Simulation summary

r2SCAN+rVV10 gives Ag2AlGeSe4 (I-4) a minimum aluminum–selenium bond distance d_min of 2.40 Å, a minimum germanium–selenium bond distance d_min of 2.54 Å and a minimum silver–selenium bond distance d_min of 2.62 Å.

r2SCAN+rVV10 gives K2HgTeSe (P21/m) a minimum mercury–selenium bond distance d_min of 2.55 Å, a minimum mercury–tellurium bond distance d_min of 2.85 Å and a minimum potassium–selenium bond distance d_min of 3.21 Å.

DFT-r2SCAN predicts that LaMoBO6 (P21/c) has a minimum boron–oxygen bond distance d_min of 1.33 Å, a minimum molybdenum–oxygen bond distance d_min of 1.75 Å and a minimum lanthanum–oxygen bond distance d_min of 2.44 Å.

DFT-r2SCAN predicts that BaPdGa6 (P4/mmm) has a d_NN(Ga–Ga) of 2.58 Å, a minimum palladium–gallium bond distance d_min of 2.60 Å and a minimum barium–gallium bond distance d_min of 3.42 Å.

DFT-r2SCAN predicts that Cu8AgAl4 (Pmm2) has a minimum copper–aluminum bond distance d_min of 2.43 Å, a d_NN(Cu–Cu) of 2.48 Å and a minimum copper–silver bond distance d_min of 2.51 Å.

r2SCAN+rVV10 predicts that MgSn2Bi (P21/m) has a minimum tin–bismuth bond distance d_min of 3.03 Å, a d_NN(Sn–Sn) of 3.06 Å and a minimum magnesium–bismuth bond distance d_min of 3.07 Å.

DFT-r2SCAN predicts that Au3GeP7 (P21/m) has a d_NN(P–P) of 2.19 Å, a minimum gold–phosphorus bond distance d_min of 2.41 Å and a minimum germanium–phosphorus bond distance d_min of 2.48 Å.

DFT-r2SCAN predicts that Pd8P2S (C2/m) has a minimum palladium–phosphorus bond distance d_min of 2.26 Å and a minimum palladium–sulfur bond distance d_min of 2.48 Å.

DFT-r2SCAN predicts that ZrTi4Rh5 (P4/mmm) has a minimum titanium–rhodium bond distance d_min of 2.59 Å and a minimum zirconium–rhodium bond distance d_min of 2.97 Å.

DFT-r2SCAN predicts that EuYTl2 (P4/mmm) has a minimum yttrium–thallium bond distance d_min of 3.28 Å and a minimum europium–thallium bond distance d_min of 3.43 Å.

r2SCAN+U gives nickel sulphate (Pnma) a minimum sulfur–oxygen bond distance d_min of 1.46 Å and a minimum nickel–oxygen bond distance d_min of 1.98 Å.

r2SCAN+rVV10 predicts that Sn2SiSe4 (Cm) has a minimum silicon–selenium bond distance d_min of 2.25 Å and a minimum tin–selenium bond distance d_min of 2.81 Å.

DFT-r2SCAN predicts that RuPt3 (P4/mmm) has a minimum ruthenium–platinum bond distance d_min of 2.69 Å and a d_NN(Pt–Pt) of 2.75 Å.

r2SCAN+rVV10 predicts that Tl4CeSe4 (C2/m) has a minimum cerium–selenium bond distance d_min of 2.82 Å and a minimum thallium–selenium bond distance d_min of 2.99 Å.

DFT-r2SCAN gives Ca3Mg7Cu4 (C2/m) a minimum magnesium–copper bond distance d_min of 2.69 Å and a minimum calcium–copper bond distance d_min of 3.09 Å.

DFT-r2SCAN gives Ca2Cu4Ga3Ge (P-4m2) a minimum copper–gallium bond distance d_min of 2.42 Å, a minimum copper–germanium bond distance d_min of 2.48 Å and a minimum calcium–copper bond distance d_min of 3.17 Å.

DFT-r2SCAN gives ScAuSi (P63mc) a minimum gold–silicon bond distance d_min of 2.54 Å and a minimum scandium–gold bond distance d_min of 2.81 Å.

DFT-r2SCAN gives Sr2AuGa2 (C2/m) a d_NN(Ga–Ga) of 2.45 Å, a minimum gold–gallium bond distance d_min of 2.65 Å and a minimum strontium–gallium bond distance d_min of 3.23 Å.

DFT-r2SCAN gives Pd9AlSn2 (P4/mmm) a minimum palladium–aluminum bond distance d_min of 2.73 Å, a d_NN(Pd–Pd) of 2.73 Å and a minimum palladium–tin bond distance d_min of 2.81 Å.

r2SCAN+rVV10 gives Ba6PdSb2N (P21/c) a minimum barium–nitrogen bond distance d_min of 2.73 Å, a minimum barium–palladium bond distance d_min of 3.09 Å and a minimum barium–antimony bond distance d_min of 3.46 Å.

DFT-r2SCAN gives Mg6Rh2Au (P-3m1) a minimum magnesium–gold bond distance d_min of 2.61 Å and a minimum magnesium–rhodium bond distance d_min of 2.69 Å.

DFT-r2SCAN gives Ag3IF3 (C2/m) a minimum silver–fluorine bond distance d_min of 2.29 Å and a minimum silver–iodine bond distance d_min of 2.84 Å.

r2SCAN+U gives CuNi9O10 (P-1) a minimum copper–oxygen bond distance d_min of 2.01 Å and a minimum nickel–oxygen bond distance d_min of 2.02 Å.

DFT-r2SCAN predicts that Ca2PdSn6 (Amm2) has a minimum palladium–tin bond distance d_min of 2.60 Å, a d_NN(Sn–Sn) of 2.84 Å and a minimum calcium–tin bond distance d_min of 3.28 Å.